Compound, Case, Theory, Remark, Result
W_3/hydroxylated α-Al2O3(0001) with 15.3 μ-OH per nm², "lowest-lying isomer found, unreacted with the support", rev-vdW-DF2, the same calculation in r2SCAN+rVV10 missed its lab check; may include a change of the surface itself; rests on an intact structure that is metastable against reacting with the surface, energy to remove one atom from the cluster as an isolated adatom 4.93 eV
"methylated amorphous SiO2 (a model of SiOCH), with 2.8 Si-CH3 and 1.4 OH per nm², carrying the product of O-H* + Ru(EtCp)2 → O-Ru(EtCp)* + EtCpH", "reaction Ru(EtCp)* + H2 → RuH* + EtCpH, 1.45 nm² periodic slab, gas held at 10 Pa", transition-state theory on HSE06-D3(BJ)//r2SCAN+rVV10, not checked against measurements; one patch of a glass that a learned potential made; the precursor's own reaction is doubtful; the slab may have a lower form, "Ea,des of the gaseous product at 250 °C (Arrhenius) 1.71 eV; log10 k_des (k_des in s⁻¹) for the gaseous product at 250 °C 2.6"